{"compound": "the reaction cyclo[C(CH2CH)CHCHCHCH]* + O* → cyclo[C(CH2C)CHCHCHCH]* + OH* on Ir(100)", "method": "rev-vdW-DF2", "remark": "not checked against measurements", "ΔE_r (each adsorbed species calculated separately) [eV]": -0.17}
{"compound": "SiCl3N(CH3)2* → SiCl2N(CH3)2* + Cl* on the Ni/Si-terminated NiSi(010) surface (lattice parameters b < a < c)", "method": "r2SCAN+rVV10//rev-vdW-DF2", "remark": "not checked against measurements", "ΔE_r (each adsorbed species calculated separately) [eV]": -1.63}
{"compound": "dissociation of adsorbed Al(CH2CHCH2)Cl into adsorbed AlCl and CH2CHCH2 on the Al-terminated NiAl(100) surface", "method": "r2SCAN+rVV10//rev-vdW-DF2", "remark": "this method puts whole depositions too far uphill", "ΔE_r (each adsorbed species calculated separately) [eV]": -0.71}
{"compound": "reaction Zr(CH3)2(Cp)* → Zr(CH3)(Cp)* + CH3* on Si-terminated ZrSi2(021) (axes c < a < b)", "method": "r2SCAN+rVV10//rev-vdW-DF2", "remark": "this method puts whole depositions too far uphill", "ΔE_r (each adsorbed species calculated separately) [eV]": -1.18}
{"compound": "reaction AlI* → Al* + I* on Al/Cu-terminated θ-CuAl2(101)", "method": "optB88-vdW//rev-vdW-DF2", "remark": "this method puts whole depositions too far uphill", "ΔE_r (each adsorbed species calculated separately) [eV]": -0.16}
{"compound": "reaction NiCp(NO)* + O* → Ni(NO)* + cyclo[CH(O)CHCHCHCH]* on Ni(111)", "method": "rev-vdW-DF2", "remark": "this method puts whole depositions too far uphill; a ligand is bound by another atom than usual", "ΔE_r (each adsorbed species calculated separately) [eV]": 0.96}
{"compound": "the reaction HCOOH* → CHOH* + O* on Mo(110) precovered with 1.8 CH2CHCHCH2 per nm²", "system": "1.12 nm² cell", "method": "RPBE//rev-vdW-DF2", "remark": "not checked against measurements; the layer has a lower arrangement that the search missed", "ΔE_r (each adsorbed species calculated separately) [eV]": -1.29}
{"compound": "H-terminated Si0.5Ge0.5(100)-(2×1) with one H per dimer atom", "system": "etch step (*Ge)2(*SiH)Ge• + HF(g) → (*Ge)2(*SiH)GeF + H(g) (the dangling bond taking F from HF), A_cell = 1.22 nm²", "method": "r2SCAN+rVV10", "remark": "not checked against measurements; one random arrangement of the alloy", "ΣE(isolated products) − ΣE(isolated reactants) [eV]": 1.10}
{"compound": "surface site with coordination number 5 on α-AlF3(01-12)", "system": "ligand transfer F* + SiCl4 → Cl* + SiFCl3, which hands Cl to a top Al atom (originally bonded to 5 F; already with 1 Cl in place of as many F), 1.92 nm² slab cell", "method": "r2SCAN+rVV10", "remark": "not checked against measurements; other bonds change too; the ligand ends on another atom", "energy change of reaction, separated reactants to products after desorption [eV]": -0.20, "product desorption energy [eV]": 0.13}
{"compound": "decomposition of surface-bound SiH4 to surface-bound SiH3 and H on Rh(211) with 5.6 coadsorbed Cl atoms per nm²", "system": "slab cell with a surface area of 1.07 nm²", "method": "r2SCAN+rVV10//rev-vdW-DF2", "remark": "not checked against measurements; an adsorbed state may be short-lived; only a state on top of the layer, and a chemisorbed one may have been missed; it may split as it lands; the slab's lower magnetic state isn't used", "ΔE_r (each adsorbed species calculated separately) [eV]": -2.87}
{"compound": "Me-amd* + CH3CH2OH* → HMe-amd* + CH3CH2O* on the Co(0001) surface", "system": "HMe-amd: N,N'-dimethylacetamidine, Me-amd: N,N'-dimethylacetamidinate", "method": "rev-vdW-DF2", "remark": "not checked against measurements", "ΔE_r (each adsorbed species calculated separately) [eV]": -0.44}
{"compound": "the reaction CH3C(C)CH* → CH3CCH* + C* on Al/Co-terminated CoAl(110)", "method": "r2SCAN+rVV10//rev-vdW-DF2", "remark": "not checked against measurements; the slab's lower magnetic state isn't used", "ΔE_r (each adsorbed species calculated separately) [eV]": -0.96}
{"compound": "elementary step *C2H6 → *C2H5 + *H on the Si/Ti-terminated (131) facet of TiSi2 (C54 structure, a < b < c)", "method": "optB88-vdW//rev-vdW-DF2", "remark": "not checked against measurements", "ΔE_r (each adsorbed species calculated separately) [eV]": 0.29}
{"compound": "borophosphosilicate glass (BPSG) with 3 B and 2 P atoms per 14 Si atoms (Si28B6P4O75 cell)", "system": "reaction B-O + CH3OH → B-OCH3 + H-O of one molecule with one B-O bond, at one 1.35 Å bond selected for low product energy, attacked B coordinated by 3 O, leaving O by 1 B and 1 Si, B–O–Si angle 155°", "method": "r2SCAN on r2SCAN+rVV10 geometries", "remark": "the same calculation in r2SCAN+rVV10 missed its lab check on reaction energies; the glass is a bond-switching model; other bonds change too", "E(product) − E(empty glass) − E(free molecule) [eV]": -0.55}
{"compound": "Ru(10-10) with 6.5 Cl per nm² on its terrace", "system": "etch step *RuO3 + *Cl → RuO3Cl(g) (the Ru is an adatom, and takes Cl from the terrace), 0.92 nm² cell", "method": "rev-vdW-DF2//r2SCAN+rVV10", "remark": "not checked against measurements; its electronic state is in doubt; r2SCAN+rVV10's magnetism here may be an artefact", "ΔE_rxn before desorption of the products [eV]": -0.52, "E_rxn to the adsorbed product (lowest-energy configuration found) [eV]": -0.77}
{"compound": "the reaction SiI3CH3* → CH3* + SiI3* on Si-terminated Mo5Si3(110)", "method": "rev-vdW-DF2", "remark": "not checked against measurements", "ΔE_r (each adsorbed species calculated separately) [eV]": -1.08}